Computed values

Compound, Symmetry, Functional, Remark, Bulk elastic modulus [GPa]
V₅CrFe₄, "P4/mmm, no. 123", rVV10, doubtful, 215
Mg₄NiRhFe₂Sb₄, "I222, no. 23", PET-OMat-S (machine-learned potential), -, 67